Calculated properties

InN₂Sc (Pmmn); PBEsol; harmonic mean of the directional hole effective masses 0.574 m0; Hill shear modulus 114.2 GPa; polycrystalline Young's modulus (Hill) 286.4 GPa; VRH Poisson's ratio 0.254; longitudinal acoustic velocity (polycrystalline average) 7.269 km/s
AsCdNaO₄ (I4̄); r2SCAN (remark: without LO-TO splitting); maximum zone-center phonon frequency (no LO-TO splitting) 829 cm⁻¹
BaSrZn₂ (P4/mmm); PET-MAD-S 1.6 (machine-learned potential); atomic volume 31 Å^3/atom
BeHg₄STe₄ (Imm2); PBEsol (remark: without LO-TO splitting); maximum zone-center phonon frequency (no LO-TO splitting) 403 cm⁻¹